Simulation summary

DFT-HSE06 predicts that Ir substituting for In in Nb3In (space group Pm-3n) (1 in 8) has a mean density of states in a window of roughly ±0.4 eV centred on EF of 0.914 states/eV per atom.

HSEsol+SOC gives the (100) surface of BaAl2S4 (space group I422) (15.3 Å film) a VBM depth below vacuum of 6.92 eV.

DFT-r2SCAN predicts that the vanadium monosulfide(010) surface (space group Pnma) (film 6.3 angstroms in thickness) has an E_surf of 1.07 J/m2.

MACE-MPA-0 (machine-learned potential) gives ZrV4Ru5 (space group P4/mmm) a second-order elastic constant C44 of 65.37 GPa, a ν_VRH of 0.350, a longitudinal wave velocity of the polycrystalline aggregate of 5.728 km/s, a transverse elastic wave velocity in the polycrystal of 2.753 km/s and a ΘD (elastic) of 377.4 K.

r²SCAN+D3(BJ)-ATM gives Au substituting for Pd in Ta3Pd (space group Pm-3n) (1 in 8) a mean density of states in a window of roughly ±0.4 eV centred on EF of 0.973 states/eV per atom.

rev-vdW-DF2 predicts that TiSnPtSe6 (space group P312) (remark: doubtful: the cell and its end members may not have kept one structure) has a ΔE_mix vs. P-31m Sn2PtSe6 and P-31m Ti2PtSe6 of 61.77 meV per atom.

r²SCAN+D3(BJ) predicts that a neutral Se interstitial in In2SeS (space group P3m1) (36-atom cell) has a largest displacement of a host atom of 1.086 angstrom.

DFT-HSE06 gives a neutral cobalt monovacancy (v_Co) in MgVRuCo (space group F-43m) (32-atom cell, chemical potentials of the pure elements) (remark: doubtful: it includes the strain energy of another functional's geometry) an energy of formation of 2.36 eV.

vdW-DF3-opt2 gives a neutral Te vacancy (site 3 of 3) in Cd2Zn4S3Te3 (space group P3m1) (48-atom cell, from the pure elements) (remark: doubtful: it includes the strain energy of another functional's geometry) an energy of formation of 2.94 eV.

DFT-PBEsol gives In5As3Sb2 (space group C2/m) an a-axis lattice constant of 12.86 angstrom, a b lattice parameter of 5.808 angstrom, a unit cell dimension c of 9.109 angstrom, a density of 7.057 g/cm^3, a mean nearest-neighbor separation of 2.813 angstrom and a β (conventional cell) of 133.9 deg.

PET-OMAD-S (machine-learned potential) predicts that a neutral tin monovacancy (V_Sn) in SrAg6Sn2 (space group P4/mmm) (36-atom cell, chemical potentials of the pure elements) has an energy of formation of 1.20 eV.

DFT-HSE06 gives the (110) surface of Z phase (NbCrN) (film 10.6 angstroms in thickness) (remark: doubtful: it includes the strain energy of another functional's geometry) an E_surf of 2.28 J/m2.

HISS predicts that the Zr8N3O2(110) surface (space group C2/m) (film 16.5 angstroms in thickness) (remark: doubtful: it includes the strain energy of another functional's geometry) has an E_surf of 1.97 J/m2.

LMBJ predicts that a neutral phosphorus monovacancy (V_P) (next to 4 Ga) in In2Ga3P3S3 (space group Pm) (33-atom supercell) (remark: doubtful) has a total spin magnetic moment of the cell of 0.339 μ_B and a highest spin magnetic moment among all atomic sites of 0.108 μ_B.

HSE12s predicts that BaPt2Zn2 (space group I4/mmm) has a calculated E_gap of 0.00 eV.

DFT-r2SCAN gives the (101) surface of Y3CBi (space group P4/mbm) (7.9 Å film) a WF of 2.86 eV.